r2SCAN+rVV10 predicts that C9H6IN (P21/c) has a calculated direct gap E_g,dir with spin-orbit coupling included of 2.48 eV. r2SCAN+rVV10 predicts that Cs3NbTe2S2 (Fmm2) has a calculated direct gap E_g,dir with spin-orbit coupling included of 1.91 eV. r²SCAN predicts that CsF7Tl2 (Cmmm) has a calculated direct gap E_g,dir with spin-orbit coupling included of 2.72 eV. r2SCAN+rVV10 predicts that NaSrIrCl6 (P-31c) has a calculated direct gap E_g,dir with spin-orbit coupling included of 2.28 eV. r2SCAN+rVV10 gives Br2I2PdTl2 (Pmm2) a calculated direct gap E_g,dir with spin-orbit coupling included of 0.81 eV. r2SCAN+rVV10 predicts that NaPRaS4 (P21/m) has a calculated direct gap E_g,dir with spin-orbit coupling included of 2.75 eV. r2SCAN+rVV10 gives AuGaI4 (I-4) a calculated direct gap E_g,dir with spin-orbit coupling included of 1.95 eV. r2SCAN+rVV10 predicts that C4H14Cl2N2S2Te (P-1) has a calculated direct gap E_g,dir with spin-orbit coupling included of 2.90 eV. r²SCAN predicts that Na2O7PbV2 (R32) has a calculated direct gap E_g,dir with spin-orbit coupling included of 3.30 eV. r²SCAN predicts that Nb2O18P4Ra3 (P-1) has a calculated direct gap E_g,dir with spin-orbit coupling included of 3.88 eV. r2SCAN+rVV10 gives O6Se2SrTl2 (C2/m) a calculated direct gap E_g,dir with spin-orbit coupling included of 2.90 eV. r2SCAN+rVV10 predicts that Br6CaGePb (P-31c) has a calculated direct gap E_g,dir with spin-orbit coupling included of 1.92 eV. r²SCAN gives BrHg2P3 (Pbcn) a calculated direct gap E_g,dir with spin-orbit coupling included of 1.32 eV. r²SCAN gives F6HfRa (R-3m) a calculated direct gap E_g,dir with spin-orbit coupling included of 7.78 eV. r²SCAN predicts that AuF6Sb (P-1) has a calculated direct gap E_g,dir with spin-orbit coupling included of 1.79 eV. r²SCAN gives Y2RhSbO7 (Imma) a calculated direct gap E_g,dir with spin-orbit coupling included of 1.72 eV. r2SCAN+rVV10 predicts that Rb4Au6Se3S2 (P31m) has a calculated direct gap E_g,dir with spin-orbit coupling included of 2.19 eV. r2SCAN+rVV10 predicts that Br4RbTlZn (P21/m) has a calculated direct gap E_g,dir with spin-orbit coupling included of 3.90 eV. r²SCAN gives InO3Sb (R3m) a calculated direct gap E_g,dir with spin-orbit coupling included of 4.14 eV. r²SCAN gives AgAuC4N4 (P2/c) a calculated direct gap E_g,dir with spin-orbit coupling included of 2.95 eV. r2SCAN+rVV10 gives AcBiRb2Se4 (P2/m) a calculated direct gap E_g,dir with spin-orbit coupling included of 1.73 eV. r²SCAN gives N6Rb2Re2Th (C2/m) a calculated direct gap E_g,dir with spin-orbit coupling included of 1.81 eV. r²SCAN predicts that ScSbO4 (C2/c) has a calculated direct gap E_g,dir with spin-orbit coupling included of 3.38 eV. r2SCAN+rVV10 predicts that C7H6AuCl3N2 (Cc) has a calculated direct gap E_g,dir with spin-orbit coupling included of 2.13 eV.